| Crystal | Symmetry | Case | Method | Remark | Result |
|---|---|---|---|---|---|
| bare TiN(100) | - | reaction MoO2Cl2 → MoO2Cl2* (between the inhibitors) at a full inhibitor layer of butylamine (bound by BuNH2 → C4H10N* + ½ H2; 5.6 per nm²), 1.78 nm² cell, gas at 10 Pa | transition-state theory on rev-vdW-DF2//r2SCAN+rVV10 | not checked against measurements; from a constrained structure, not a true saddle; the top may be a constrained point on the way into the layer; with estimated vibrations | base-10 logarithm of the per-site net rate in s⁻¹ at 250 °C, assuming no competing reactions -3.4; base-10 logarithm of the per-site net rate in s⁻¹ at 400 °C, assuming no competing reactions -2.7; base-10 logarithm of the per-site net rate in s⁻¹ at 550 °C, assuming no competing reactions -2.3 |
| Ruddlesden-Popper Sr3Ti2O7 with 2 Sr replaced by Ca per 2 formula units | - | lowest arrangement found, stress-free, space group Cc, the ideal Ruddlesden-Popper cell's axes a ≤ b, single domain at 0 K and fixed strain | DFT (LDA) | the same calculation in r2SCAN+rVV10 missed its lab check; the cell is polar, so this may be a frozen ferroelectric's response | average total (electronic + ionic) dielectric constant 56.4; zero-frequency relative permittivity along a 71.2; static relative permittivity along the b axis 71.2; total (ionic + electronic) dielectric constant in the c direction 26.6 |
| α-PbO2-type TiO2 with 1 Ga for Ti and 1 Ta for Ti in 16 formula units | - | lowest arrangement found, stress-free | r2SCAN+rVV10 | this method missed its lab check; these methods wrongly put other TiO2 phases below rutile; the α-PbO2-type cell's phonons weren't tested | total energy with respect to the rutile phase -24.1 meV per formula unit |
| reaction Ru(C6H6)(chd)* + O* → Ru(cyclo[CCHCHCHCHCH])(chd)* + OH* on Ru(0001) precovered with 5.0 O per nm² | - | 1.59 nm² cell, chd: 1,3-cyclohexadiene | rev-vdW-DF2 | the barrier may be too high, as the path starts above the reactants' lowest state; a lower path, on which other bonds change too, may exist | transition-state C–H bond length for the bond being broken 1.42 Å; d_TS(H-O), forming bond 1.30 Å; modulus of the imaginary harmonic frequency of the transition structure on a rigid slab 1482 cm-1; net charge on the adsorbate at the saddle point (Bader partitioning) -0.59 e; ZPE correction to E_a,fwd -0.16 eV |
| bare Si(100), with buckled dimers (p(2×2)) | - | Zr atom (bonded to 4 Cl, and to 2 Si of the surface) of intact adsorbed ZrCl4, coverage 0.85 per nm² | HSE06 ΔSCF on r2SCAN+rVV10 geometries | its lab check passed, but had no case like this; partly dissociated, with a bond stretched by over 18%; its calibration, in a metal, may not carry over; at best metastable, as a reacted form is lower; less sure, as electrons probably drifted into a level that the hole pulls down; less sure for a transition metal in a compound | Zr 3d5/2 XPS binding energy referred to the vacuum level of the surface before adsorption and calibrated to a single measured peak 185.76 eV |
| loss of the last ligand from Al(N(CH3)3)* to form Al* and N(CH3)3* on Mo(110) | - | - | optB88-vdW//rev-vdW-DF2 | the same calculation in rev-vdW-DF2 missed its lab check | reaction barrier measured from the adsorbed reactant 0.91 eV |
| substitutional F on the O site in amorphous In-Zn-O (In:Zn = 1:1) | - | parent site O, CN = 4: Zn (1.97 Å), In (2.17, 2.17, 2.22 Å) | HSE06 (relaxed in HSE06) | a learned potential made the glass; not checked against measurements; one site in one model | energy change on filling the oxygen vacancy from ½F2 (charge +2 before and +1 after, Fermi level at the conduction band edge, negative if favourable) -4.39 eV |
| rutile TiO2 with 2 Ti replaced by Ga and 2 interstitial hydrogen in a supercell of 8 formula units | - | most stable of the configurations tested, unstressed, P1 space group | DD-PBE0 on r2SCAN+rVV10 geometries | not checked against measurements | theoretical band gap E_g 3.97 eV |
| first intermediate on the reaction path for Sc–N cleavage by HF2⁻(aq) in ScN modeled as the Sc(OH)2(H2O)-NHSc(OH)2(H2O) cluster | - | 3 further explicit waters, etchant at 1 mol/L, a path on which the metal first binds the new group; at this point: with the bond whole and a new group other than water on the metal | ωB97M-V/SMD//B3LYP-D4 | - | WBI(Sc–N_leaving) 0.35; IAO net charge q(Sc) of the central atom 1.36 e; IAO partial charge of the leaving nitrogen atom -1.03 e; bond order (Wiberg) of the new Sc–F linkage 0.59 |
| dissociation step *Si2 → 2 *Si on the (111) facet of Al3Sc terminated by both Al and Sc | - | - | rev-vdW-DF2 | the saddle has no imaginary mode on a rigid slab; the barrier may be too low, as DFT didn't follow the whole path | transition-state Si–Si bond length for the bond being broken 3.07 Å; net charge on the adsorbate at the saddle point (Bader partitioning) -2.48 e; ZPE correction to E_a,fwd -0.02 eV |
| gas-phase reaction BiCl2I → BiCl2 + I | - | - | a collision-limit estimate on ωB97M(2)//PBE0-D3(BJ) | not checked against measurements | maximum possible log10 k∞ at 200 °C, k∞ in s⁻¹ -4.9; maximum possible log10 k∞ at 300 °C, k∞ in s⁻¹ -1.2; maximum possible log10 k∞ at 400 °C, k∞ in s⁻¹ 1.4 |
| baddeleyite-type HfO2 | - | interstitial hafnium, μ_tot(q = +2) = 0 μB, μ_tot(q = +1) = 1 μB | DFT-r2SCAN | a lower electronic state was found; the host also self-traps holes; such barriers missed their lab check, and real ones can be far lower | Marcus barrier for hole capture in charge state +1 2.39 eV |
| AlI2* → AlI* + I* on the Al-terminated Al3Ti(110) surface | - | - | RPBE//rev-vdW-DF2 | this method puts whole depositions too far uphill | reaction energy with each species adsorbed separately 0.20 eV |
| surface-hydroxylated (0001) α-Al2O3 (areal density of bridging OH = 15.3 nm⁻²) | - | surface Al atom (bonded to 5 O; 1.4 Å below the adsorbate-free surface's top heavy atom) beside the adsorbed product of the step O-H* + MoF6 → O-MoF5* + HF, surface concentration Γ = 0.73 nm⁻² | r2SCAN+rVV10 | the product may have lower forms | minimum Al–O bond length 1.79 Å; largest bond length d(Al–O) 1.92 Å |
| amorphous phase of In-Ga-Zn-O with 4:1:1 cation stoichiometry | - | hydroxyl's H at interstitial H (charge -1; with two electrons trapped on metals) | HSE06 on r2SCAN geometries | such values missed their lab check, which had only other elements; a learned potential made the glass; some sites may ionize in a larger cell; some sites aren't minima in HSE06; some sites include a lasting rearrangement of the glass; most sites are probably less stable than at charge +1 | size of the quadrupole coupling C_Q of ²H (mean over the 4 sites where its O is bonded to 3 In) 0.251 MHz; ²H C_Q magnitude (mean of the 3 sites on O bonded to 1 In and 1 Ga) 0.264 MHz |
| isolated F⁰–Cs⁰ atom pair | - | lowest-energy electronic solution found, vs. two non-interacting atoms | scalar-relativistic r2SCAN | not checked against measurements | potential energy of interaction with the atoms 1.1 Å apart 45.78 eV; potential energy of interaction with the atoms 1.2 Å apart 26.97 eV; potential energy of interaction with the atoms 1.3 Å apart 15.52 eV; potential energy of interaction with the atoms 1.4 Å apart 8.372 eV; potential energy of interaction with the atoms 1.5 Å apart 3.740 eV; potential energy of interaction with the atoms 1.6 Å apart 0.623 eV |
| orthorhombic RhSi (rhodium silicide) | Pnma | H substituting for Si in an off-center position | PBEsol + defect scattering theory | not checked against measurements; only the initial slope, as a whole at.% may add far less; may not be converged with the cell's size | average residual resistivity per at.% over crystal directions, dilute limit 191 μΩ cm per at.% |
| gaseous SeF3 | - | name: selenium trifluoride | ωB97X-D3(BJ) | - | ZPVE 0.166 eV |
| zinc-blende Al0.67Sc0.33N doped with 12.5% Be on the cation sublattice and compensated by 4.17% vacancies on the N sublattice | - | cell and ions relaxed to zero stress, single Al26Sc16Be6N46 SQS cell | r2SCAN+rVV10 | not checked against measurements | relative energy (wurtzite phase = 0) 99.6 meV per formula unit |
| bare W(110) | - | inhibitor layer of p-toluidine (bound by toluidine → C7H8N* + ½ H2), 1.48 nm² cell | rev-vdW-DF2//r2SCAN+rVV10 | r2SCAN+rVV10 missed its lab check on layers' densities and losses | saturation packing density, limited by available sites or by a loss of over 2.0 eV in energy gain relative to the first molecule 2.0 molecules per nm² |
| orthorhombic Ru2Si (ruthenium silicide) | Pnma | oxygen incorporated on the silicon sublattice | PBEsol + defect scattering theory | not checked against measurements | average residual resistivity per at.% over crystal directions, dilute limit 28.2 μΩ cm per at.% |
| Mo(C6H6)2 adsorbed on amorphous SiO2 (OSiMe3: 2.1 nm⁻², OH: 2.1 nm⁻²) | - | undissociated, 0.69 molecules/nm² | RPBE-D3//r2SCAN+rVV10 | not checked against measurements; one small patch, and a learned potential made the glass; the surface is metastable, as it has a lower form | binding energy to the surface (negative if bound) -0.76 eV |
| gaseous HfFCl | - | name: chlorofluorohafnium | r2SCAN-D4//ωB97X-D3(BJ) | - | triplet energy relative to the singlet (without ZPE) 0.24 eV |
| amorphous phase of In-Ga-Zn-O with 1:3:2 cation stoichiometry | - | O atom (neighbours Ga at 1.96 Å (which has 5 O), Zn at 1.97 Å (4 O), Zn at 1.98 Å (5 O), Zn at 2.06 Å (4 O); 3.55 Å from the defect) at an O vacancy (charge 0; the missing O was bonded to 1 In, 1 Ga and 2 Zn; nearest metals Ga at 1.4 Å, Zn at 1.4 Å, In at 2.5 Å, Zn at 2.7 Å and Zn at 3.4 Å) | LAK ΔSCF on r2SCAN geometries | not checked against measurements; a learned potential made the glass | oxygen 1s core-level binding energy minus its mean value in the film without defects -0.61 eV |
| β-Ga2O3 | - | defect pair of nitrogen incorporated on the oxygen sublattice and an oxygen vacancy defect, lowest-energy structure on the migration pathway | DFT-HSE06 | a rival form or path lies close; not checked against measurements | P_min (q = +1, E_F at VBM), lowest principal value of the elastic dipole tensor P_ij (P > 0 for expansion) 2.0 eV; median eigenvalue of P_ij for q = +1 and E_F = E_v (positive = lattice expansion) 5.1 eV; largest eigenvalue of the defect force-dipole tensor at charge +1, with the Fermi level at the valence band edge (positive when the defect expands the lattice) 7.2 eV |
| amorphous phase of In-Ga-Zn-O with 1:1:4 cation stoichiometry | - | O atom (neighbours Ga at 1.86 Å (which has 4 O), Zn at 1.93 Å (4 O), In at 2.28 Å (5 O), In at 2.63 Å (4 O); 2.73 Å from the defect) at an O vacancy (charge 0; the missing O was bonded to 2 In and 2 Zn; nearest metals In at 1.8 Å, In at 2.2 Å, Zn at 2.4 Å, Zn at 3.0 Å and Zn at 3.4 Å) | DFT-r2SCAN | not checked against measurements; a learned potential made the glass; it may ionize in a larger cell; with the core hole its sign may differ | initial-state ΔBE(O 1s) vs. the O mean in the defect-free film 0.56 eV; O 1s BE shift (initial state only, same atom, defective minus pristine) 0.52 eV |
| gas-phase reaction SiMe3(CF3) → SiMe2(CF3) + Me | - | - | a collision-limit estimate on ωB97M-V//PBE0-D3(BJ) | not checked against measurements | maximum possible log10 k∞ at 200 °C, k∞ in s⁻¹ -25.2; maximum possible log10 k∞ at 300 °C, k∞ in s⁻¹ -17.5; maximum possible log10 k∞ at 400 °C, k∞ in s⁻¹ -12.1 |
| surface reaction CH3C(C)C_ads → CH2C(C)C_ads + H_ads on single-crystal Ni(111) | - | - | optB88-vdW//rev-vdW-DF2 | the same calculation in rev-vdW-DF2 missed its lab check | reaction barrier measured from the adsorbed reactant 1.41 eV |
| cubic Cu | Fm-3m | rhodium on a lattice site | r2SCAN + defect scattering theory | - | dρ_0/dc (c → 0) 3.49 μΩ cm per at.% |
| InGaZnO4:Lu (R3m, 25% substitution on the Zn site, [Lu] = 3.1×10²¹ cm⁻³) | - | crystalline, separate Ga and Zn layers, periodic dopants (q = 0), undoped r2SCAN cell, w/o SOC | TASK on r2SCAN geometries | the same calculation in HSE06 missed its lab check | theoretical ΔE_g on doping (host-like band edges) 0.408 eV |
| θ-CuAl2 | I4/mcm | - | rev-vdW-DF2 | - | closest Al–Al separation 2.707 Å; d_min(Al-Cu) 2.581 Å; closest Cu–Cu separation 2.437 Å |
| amorphous InGaZnO4 | - | O atom (bonded to 2 Ga; to 2 Ga and 1 Zn without the defect; 2.98 Å from the defect) at interstitial H (charge -1; as a hydroxyl; nearest metals Zn at 2.6 Å, Ga at 2.7 Å, In at 2.7 Å, Zn at 2.8 Å and Ga at 2.8 Å) | HSE06 on r2SCAN geometries | such values missed their lab check; a learned potential made the glass; metals trap two of the electrons, and in HSE06 such forms are almost never as stable as charge +1 | ¹⁷O quadrupolar coupling constant C_Q -7.28 MHz |